transition-state theory on RPBE//r2SCAN+rVV10 gives the etch step (*Si)GeCl3 + HF(g) → *SiH + GeCl3F(g) (HF breaking the last Ge-Si back bond) on Si(111) with one H on each top Si atom (simulation cell with a 1.15 nm² cross-section parallel to the surface) (remark: r2SCAN+rVV10 missed its lab check on barriers) a log10 of the rate of passing over the activation barrier in s⁻¹ per available site, gas reactant at 1 Torr, 25 °C of -33.9, a log10 of the rate of passing over the activation barrier in s⁻¹ per available site, gas reactant at 1 Torr, 250 °C of -18.1 and a log10 of the rate of passing over the activation barrier in s⁻¹ per available site, gas reactant at 1 Torr, 600 °C of -9.6.